Computed values

| formula | symmetry | case | theory | volume per atom [Å^3/atom] |
|---|---|---|---|---|
| B5Al3PSb7 | Pmm2, No. 25 | [100] axis strained uniaxially by -1.6% | DFT-r2SCAN | 21.0 |
| Ta3Nb2VAs3P3 | C2 | +3% uniaxial strain along [001] | PET-OMat-S (machine-learned potential) | 16.8 |
| Ni2GeS4 | Fd-3m | - | DFT-r2SCAN | 16.7 |
| Mg2Mo4NiRh5 | I4/mmm | +1% biaxial strain in the (001) plane | DFT-r2SCAN | 14.5 |